{"formula": "MnCl2 bulk phase", "sg": "R-3m", "case": "etch reaction MnCl2(s) + 2 HCOOH(g) → Mn(HCOO)2(g) + 2 HCl(g)", "xc": "HSE06-D3(BJ)//r2SCAN+rVV10", "remark": "only r2SCAN+rVV10 has a lab check's verdict", "ΔE_rxn per atom removed (overall reaction) [eV]": 2.86}
{"formula": "fluorinated monoclinic HfO2(-111) surface at a F coverage of 18.3 nm⁻²", "case": "reaction Hf* + 4 F* + 2 NH3(g) → Hf vacancy + HfF2(NH2)2(g) + 2 HF(g) at a top Hf atom (originally bonded to 6 F; already out on the surface, 6.3 Å from its lattice site), on a reconstructed surface, cell area 1.31 nm²", "xc": "HSE06-D3(BJ)//r2SCAN+rVV10", "remark": "r2SCAN+rVV10 missed its lab check on which materials etch; the surface has many rebuilt forms, and lower ones may exist; the surface is metastable, as it has a lower form", "ΔE_rxn per atom removed (overall reaction) [eV]": 4.72}
{"formula": "α-AlF3 (01-12) surface with one additional AlF3 unit on it", "case": "reaction Al* + 3 F* + 2 Hacnac(g) → AlF(acnac)2(g) + 2 HF(g) (acnac = 4-iminopent-2-en-2-olate) at the added Al atom (originally bonded to 5 F), periodic surface cell, 1.92 nm² in area", "xc": "ωB97M-V//r2SCAN+rVV10", "remark": "r2SCAN+rVV10 missed its lab check on which materials etch", "ΔE_rxn per atom removed (overall reaction) [eV]": 2.42}
{"formula": "amorphous ZrF4", "case": "reaction Zr* + 4 F* + 3 CH3OH(g) → Zr vacancy + ZrF(OCH3)3(g) + 3 HF(g) at a top Zr atom (originally bonded to 6 F), periodic surface cell, 1.39 nm² in area", "xc": "RPBE//r2SCAN+rVV10", "remark": "r2SCAN+rVV10 missed its lab check on which materials etch; one site of one small amorphous model", "ΔE_rxn per atom removed (overall reaction) [eV]": 2.83}